crystal; space group; case; method; remark; result
Li atom occupying an Ta site in amorphous Ru37Ta37N26; -; mean over sites; DFT-r2SCAN; a learned potential made the glass; "atoms-in-molecules (AIM) charge on Li 0.88 e; VB(Li) 3.2 Å^3; magnetic moment per Li atom 0 μ_B; shortest Li–X distance (X = any atom) 2.04 Å"
TiSi2; Cmcm; vacancy-mediated migration of Li, on Si's site, paired with a vacancy of Si, axes a < c < b; DFT-r2SCAN; -; "q_Bader(Li) at the transition state 0.83 e; m_Li at the TS 0 μ_B; transition-state relaxation volume -3.8 Å^3; d_min(Li-Si) at the TS 2.46 Å; d_min(Li-Ti) at the TS 2.70 Å"
Li atom occupying an Cu site in amorphous Cu50Ta50; -; mean over sites; DFT-r2SCAN; a learned potential made the glass; "atoms-in-molecules (AIM) charge on Li 0.81 e; VB(Li) 2.8 Å^3; magnetic moment per Li atom 0 μ_B; shortest Li–X distance (X = any atom) 2.34 Å"
Li interstitial in a-ZrB2; -; relaxed from the largest voids, mean over sites; DFT-r2SCAN; a learned potential made the glass; "Bader charge of Li at its equilibrium site 0.80 e; Li Bader volume at the local minimum 2.8 Å^3; magnetic moment of Li at its equilibrium site 0 μ_B; shortest Li–X distance (X = any atom), relaxed geometry 2.08 Å"
SiC; P63mc; interstitial lithium atom at a (0001) single Shockley fault (1SSF) with (3,1) stacking, 4H polytype, Zhdanov numbers counted towards the Si face, charge +1; r²SCAN (VASP); -; "q_Bader(Li) at the lowest-energy site near the fault centre 0.8 e; minimum Li–C separation, lowest-energy site near the fault center 1.889 Å"
TiSi; Pnma; Li interstitial defect (Li_i); DFT-r2SCAN; -; "partial charge on lithium from Bader analysis 0.76 e; μ(Li) 0 μ_B; relaxation volume 9.7 Å^3; nearest Li–Ti separation 2.24 Å; nearest Li–Si separation 2.32 Å"